HISS gives interstitial H atom in the vicinity of the a-Y2O3/a-SiO2 interface (1.3 Å deep in the amorphous SiO2 measured from interface #1, number of bonds: 1 to O for charge +1 e, 1 to Si for charge -1 e) (remark: one site in one model; shallow levels aren't counted; includes a wider rearrangement of the stack) a stable charge state at the a-Y2O3 VBM of 1 e and a thermodynamically stable charge state for EF at the a-Y2O3 CBM of -1 e.